## CH3C(CH3)NCHCH2 adsorbed on Al-terminated Ni2Al3(10-11)
detailed balance with unit sticking on r2SCAN+rVV10//rev-vdW-DF2 results
remark: the same calculation in rev-vdW-DF2 missed its lab check on binding energies
log10(k_des/s⁻¹) at 200 °C: -11.7
log10(k_des/s⁻¹) at 300 °C: -6.2
log10(k_des/s⁻¹) at 400 °C: -2.3

## Al(N(CH3)2)2Cl adsorbed on Al-terminated NiAl(100)
detailed balance with unit sticking on optB88-vdW//rev-vdW-DF2 results
remark: the same calculation in rev-vdW-DF2 missed its lab check on binding energies
log10(k_des/s⁻¹) at 200 °C: -18.3
log10(k_des/s⁻¹) at 300 °C: -11.7
log10(k_des/s⁻¹) at 400 °C: -7.0